Computed values

isolated slab with 8 metal-atom layers built from bulk ferroelectric Pca21 ZrO$_2$ in the (011) orientation, c-axis polarization, 5 H$_2$O added to each side of the slab, in-plane cell area 38 Å²; LDA on r2SCAN+rVV10 geometries (remark: the same calculation in r2SCAN+rVV10 missed its lab check; includes the effect of the field from its faces' net charge; the bare film is only metastable); adsorption energy per H$_2$O relative to the bare film (negative if favorable): -1.471 eV
a free-standing (100) film of 6 cation layers cut from polar orthorhombic (Pca21) HfO2, polar axis c, with 1 NH3 taken up on each face per 25 Å² cell; r2SCAN on r2SCAN+rVV10 geometries (remark: not checked against measurements; the bare film is only metastable); adsorption energy per NH$_3$ relative to the bare film (negative if favorable): -1.200 eV